DFT results

substrate-free ZrO2 film 6 cation layers thick, cut parallel to the (-111) plane of the monoclinic P21/c crystal, bare, 1 Ce_Zr per 44 Å² cell, dopants in the second cation layer by r2SCAN on r2SCAN+rVV10 geometries (remark: not checked against measurements) → solution energy (taking up fluorite CeO2 and giving off monoclinic ZrO2) 0.816 eV per Ce, change on doping in the vacuum-level step (face near the dopants minus far face) -0.02 eV